Computed values

Calculations on SiCl(ads) + H(ads) → HCl(ads) + Si(ads) on Co/Si-terminated CoSi(100) with rev-vdW-DF2 yield a silicon-chlorine distance in the activated complex (bond being broken) of 3.53 angstrom, a Cl-H separation at the saddle point for the nascent bond of 1.52 angstrom, a magnitude of the imaginary vibrational wavenumber at the saddle point, slab kept rigid of 681 1/cm, a q$_{ads}$(TS), net Bader charge of -0.05 e and a zero-point vibrational energy correction to the forward reaction barrier of -0.08 eV.

With rev-vdW-DF2, we obtain for SiCl$_2$F* dissociation to SiClF* + Cl* on Si-terminated IrSi(011) (cell axes ordered b < a < c) a silicon-chlorine distance in the activated complex (bond being broken) of 2.43 angstrom, a magnitude of the imaginary vibrational wavenumber at the saddle point, slab kept rigid of 44 1/cm, a q$_{ads}$(TS), net Bader charge of 0.04 e and a zero-point vibrational energy correction to the forward reaction barrier of -0.01 eV.

With rev-vdW-DF2, we obtain for the splitting of surface-bound SiH$_3$Cl into adsorbed SiH$_3$ and one chlorine adatom on the silicon-terminated (112) face of tetragonal MoSi$_2$ precovered with 12.1 oxygen atoms per square nanometer (periodic surface cell of 1.24 square nanometres) (remark: the layer has a lower arrangement that the search missed; the surface itself rearranges; may include a further rebuilding of the surface) a silicon-chlorine distance in the activated complex (bond being broken) of 2.52 angstrom, a magnitude of the imaginary vibrational wavenumber at the saddle point, slab kept rigid of 234 1/cm, a q$_{ads}$(TS), net Bader charge of -0.24 e and a zero-point vibrational energy correction to the forward reaction barrier of -0.04 eV.

Calculations on SiCl$_4$_ad → SiCl$_3$_ad + Cl_ad on δ-Ni$_2$Si (100) (Ni-terminated, axes b < a < c) with rev-vdW-DF2 (remark: the saddle is mainly another motion than the bond's breaking) yield a silicon-chlorine distance in the activated complex (bond being broken) of 2.08 angstrom, a magnitude of the imaginary vibrational wavenumber at the saddle point, slab kept rigid of 87 1/cm, a q$_{ads}$(TS), net Bader charge of -0.12 e and a zero-point vibrational energy correction to the forward reaction barrier of -0.02 eV.